compound & system & method & remark & result \\
\hline
surface reaction PFO_ads → PF_ads + O_ads on single-crystal Pt(111) & - & harmonic transition-state theory on RPBE//rev-vdW-DF2 & - & log10 k_fwd (s⁻¹) at 200 °C -8.9; log10 k_fwd (s⁻¹) at 300 °C -5.1; log10 k_fwd (s⁻¹) at 400 °C -2.4; base-10 logarithm of the per-site reverse rate constant in s⁻¹ at 300 °C and unit coverages 2.7 \\
the reaction Ir(CH2CHCH2)3* → Ir(CH2CHCH2)2(CH2CCH2)* + H* on Ir(111) precovered with 5.6 CO per nm² & 1.61 nm² cell & harmonic transition-state theory on r²SCAN+rVV10//rev-vdW-DF2 & the same calculation in rev-vdW-DF2 missed its lab check on clean surfaces' barriers; the barrier may be too low, as DFT didn't follow the whole path; may be too fast, as any rise to the separated fragments isn't counted & log10 k_fwd (s⁻¹) at 200 °C 8.8; log10 k_fwd (s⁻¹) at 300 °C 9.6; log10 k_fwd (s⁻¹) at 400 °C 10.1 \\